We ran PBEsol on r²SCAN+rVV10 geometries on a free-standing (110) slab of tetragonal (P42/nmc) HfO2 with 2 cation layers (indexing cell: 3.6 × 3.6 × 5.2 Å, in-plane lattice: relaxed, reference area: as cut, surfaces: bare, symmetry: fixed) (remark: not checked against measurements) and found that its parent bulk phase energy with the monoclinic (P21/c) bulk set to zero is 134.8 meV per cation. We ran one-shot HSE06 on r²SCAN+rVV10 orbitals and geometries on an unsupported (111) nanosheet comprising 5 cationic layers of orthorhombic Pca21-Hf0.5Zr0.5O2 (P_s along c, interleaved Hf and Zr atomic layers, double-sided H2O adsorption, 4 per side per 45 Å² cell) (remark: not checked against measurements) and found that its parent bulk phase energy with the monoclinic (P21/c) bulk set to zero is 66.1 meV per cation. When a slab model of the orthorhombic Pbcn ZrO2 (011) surface (free-standing, 8 cation layers) (indices based on a 5.0 × 5.6 × 5.2 Å unit cell, bare surfaces) is calculated with one-shot HSE06 on r²SCAN+rVV10 orbitals and geometries (remark: not checked against measurements), the parent bulk phase energy with the monoclinic (P21/c) bulk set to zero is 108.6 meV per cation.